DFT results

1. SnZrS3Te in P3m1: OFR2 density of states within about 0.4 eV of the Fermi level 0.149 states/eV per atom
2. Pt3PdFe in Cm: PBEsol density of states within about 0.4 eV of the Fermi level 1.155 states/eV per atom, spin polarisation near the Fermi level -15.16 %, shear modulus (Hill average) 82.65 GPa, Young's modulus (Hill average) 222.7 GPa, highest zone-centre vibration of the computed cell 199.0 cm⁻¹, largest spin moment on one atom 3.149 μB
3. CaTiNbIr2 in I-4m2, Ba substituting for Ca, 1 in 5: HSE06 density of states within about 0.4 eV of the Fermi level 0.514 states/eV per atom
4. HfTaB4 in P6/mmm, neutral Hf-on-Ta antisite, 54-atom cell: PBEsol density of states within about 0.4 eV of the Fermi level 0.204 states/eV per atom
5. Ba3Mg4La in P4/mmm, Y substituting for La, 1 in 4: HSE06 density of states within about 0.4 eV of the Fermi level 0.805 states/eV per atom
6. Zr2Hf4C3N3 in Pmm2: r²SCAN density of states within about 0.4 eV of the Fermi level 0.236 states/eV per atom
7. MnCu3LiSe4 in P-43m: OFR2 density of states within about 0.4 eV of the Fermi level 0.451 states/eV per atom, spin polarisation near the Fermi level 77.65 %, largest spin moment on one atom 3.315 μB
8. PtCaGe in P31m: HSE06 density of states within about 0.4 eV of the Fermi level 0.340 states/eV per atom
9. Al3IrTi2 in P63/mmc: SOGGA density of states within about 0.4 eV of the Fermi level 0.920 states/eV per atom, spin polarisation near the Fermi level 0.14 %, largest spin moment on one atom 0.350 μB
10. Ir3RhIn4 in I4/mmm, neutral In-on-Ir antisite (14-fold site), 32-atom cell: HSEsol density of states within about 0.4 eV of the Fermi level 0.406 states/eV per atom
11. C15 Co2Ti in Fd-3m, germanium replacing titanium (Ge_{Ti}), 12.5% Ge doping: GAM density of states within about 0.4 eV of the Fermi level 1.464 states/eV per atom, spin polarisation near the Fermi level -38.64 %, net spin moment of the cell 17.16 μB, largest spin moment on one atom 1.475 μB
12. FeCo2Ni in P3m1: r²SCAN density of states within about 0.4 eV of the Fermi level 0.795 states/eV per atom, spin polarisation near the Fermi level -67.33 %, largest spin moment on one atom 2.755 μB